With VASP (PBE+U), we obtain for the C center in GaN a defect level (VBM = 0) of 0.8810 eV, a hole capture barrier of 0.205 eV, a DLTS peak position of 402 K and an optical emission energy E_em of 2.05 eV.
Calculations on the Ca center in Ga31In5N36 with VASP (PBE+U) yield a defect level (VBM = 0) of 0.6489 eV, a log10 of the capture coefficient for holes of -5.57 cm³/s, a DLTS peak position of 278 K and an optical emission energy E_em of 1.59 eV.
Calculations on the Ca center in 8-nm-thick Al2Ga17In17N36 with VASP (HSE06 on PBE+U geometries) yield a defect level (VBM = 0) of 0.5499 eV, an electron-capture barrier energy of 0.310 eV, a log₁₀ of the SRH-limited carrier lifetime of -5.80 s and a log₁₀ η_int at 10 A/cm² of 1.89 %.
With VASP (PBE+U), we obtain for the Ba center in Al18Ga18N36 a defect level (VBM = 0) of 1.503 eV, a hole capture barrier of 0.550 eV, a DLTS peak position of 774 K and a radiative electron-capture coefficient C_n of 0.141 10⁻¹³ cm³/s.
With VASP (PBE+U), we obtain for the Ca–P pair in the 4 nm Al1Ga17In18N36 layer a defect level (VBM = 0) of 0.8002 eV, a log₁₀ of the SRH-limited carrier lifetime of -8.05 s and a η_IQE at 1000 A cm⁻² of 32.3 %.
Calculations on the C center in Al24Ga12N36 with VASP (HSE06 on PBE+U geometries) yield a defect level (VBM = 0) of 1.563 eV, a hole capture barrier of 0.518 eV and a radiative electron-capture coefficient C_n of 0.483 10⁻¹³ cm³/s.
With VASP (PBE+U), we obtain for Zn–O in Al9Ga27N36 a defect level (VBM = 0) of 0.07915 eV, a hole capture barrier of 0.0318 eV, a log10 of the capture coefficient for holes of -6.94 cm³/s and a DLTS peak position of 43.9 K.
Calculations on the Be center in Al10Ga20In6N36 with VASP (HSE06 on PBE+U geometries) yield a defect level (VBM = 0) of 0.6141 eV, a log10 of the capture coefficient for holes of -4.54 cm³/s, a DLTS peak position of 243 K and an optical emission energy E_em of 1.41 eV.
With VASP (PBE+U), we obtain for the carbon–silicon complex in Al18Ga18N36 a defect level (VBM = 0) of 0.5826 eV, a log10 of the capture coefficient for holes of -6.95 cm³/s and a radiative electron-capture coefficient C_n of 2.55 10⁻¹³ cm³/s.
Calculations on the Cd center in AlN with VASP (PBE+U) yield a defect level (VBM = 0) of 1.086 eV, a hole capture barrier of 0.351 eV, a log10 of the capture coefficient for holes of -8.21 cm³/s and a DLTS peak position of 547 K.
With VASP (PBE+U), we obtain for the Ca center in 10-nm-thick Ga17In19N36 a defect level (VBM = 0) of 0.4944 eV, an electron-capture barrier energy of 0.246 eV, a log₁₀ of the SRH-limited carrier lifetime of -6.73 s and a log₁₀ η_int at 10 A/cm² of 1.76 %.
Calculations on C incorporated in a layer of Ga19In17N36 400 nm thick with a dopant density of 1e17 per cm³ with VASP (HSE06 on PBE+U geometries) yield a defect level (VBM = 0) of 0.9045 eV, a log₁₀ of the SRH-limited carrier lifetime of -8.78 s, an OCV of 1.23 V and a power conversion efficiency of 9.71 %.
With VASP (PBE+U), we obtain for the sodium–oxygen complex in AlN a defect level (VBM = 0) of 1.612 eV, a hole capture barrier of 0.665 eV, a DLTS peak position of 809 K and a radiative electron-capture coefficient C_n of 0.178 10⁻¹³ cm³/s.
With VASP (PBE+U), we obtain for the Sr–O pair in the 6 nm Ga22In14N36 layer a defect level (VBM = 0) of 0.3155 eV.
With VASP (PBE), we obtain for the C center in Ga32In4N36 a defect level (VBM = 0) of 0.3638 eV, a log10 of the capture coefficient for holes of -5.19 cm³/s, a DLTS peak position of 156 K and a radiative electron-capture coefficient C_n of 1.41 10⁻¹³ cm³/s.
With HSE06 with charge correction, and PBE+U band edges corrected to HSE06, we obtain for the Mg center in Al25Ga6In5N36 a defect level (VBM = 0) of 0.4679 eV and an optical emission energy E_em of 2.86 eV.